Simulation summary

## LiGaTi2O6 [C2/m]
r²SCAN results
remark: without LO-TO splitting
maximum zone-center phonon frequency (no LO-TO splitting): 643 cm^-1

## KCaBrCl4 [Pnma]
HSEsol results
remark: without LO-TO splitting
maximum zone-center phonon frequency (no LO-TO splitting): 294 cm^-1

## SrAl2O(BO3)2 [P-6]
r²SCAN results
remark: without LO-TO splitting
maximum zone-center phonon frequency (no LO-TO splitting): 1290 cm^-1

## Gd5Sc3O12 [P-1]
r²SCAN results
remark: without LO-TO splitting
maximum zone-center phonon frequency (no LO-TO splitting): 655 cm^-1

## LaAlN2 [P21/c]
HSEsol results
remark: without LO-TO splitting
maximum zone-center phonon frequency (no LO-TO splitting): 833 cm^-1

## CaScAsF2 [P3m1]
r²SCAN results
remark: without LO-TO splitting
maximum zone-center phonon frequency (no LO-TO splitting): 345 cm^-1

## Pb3W2O9 [C2]
r2SCANh results
remark: without LO-TO splitting
maximum zone-center phonon frequency (no LO-TO splitting): 922 cm^-1

## Ba4Ti4(CN2)F22 [P-1]
r2SCANh results
remark: without LO-TO splitting
maximum zone-center phonon frequency (no LO-TO splitting): 2203 cm^-1

## Ba2Hg(BO3)2 [Pnnm]
r2SCAN0 results
remark: without LO-TO splitting
maximum zone-center phonon frequency (no LO-TO splitting): 1450 cm^-1

## ScAlCTe [P41]
r²SCAN results
remark: without LO-TO splitting
maximum zone-center phonon frequency (no LO-TO splitting): 752 cm^-1

## MgZnIn4Ge2N8 [P1]
r2SCANh results
remark: without LO-TO splitting
maximum zone-center phonon frequency (no LO-TO splitting): 733 cm^-1

## BaSrMn2O6 [Fm-3m]
r2SCAN+U results
remark: without LO-TO splitting
maximum zone-center phonon frequency (no LO-TO splitting): 721 cm^-1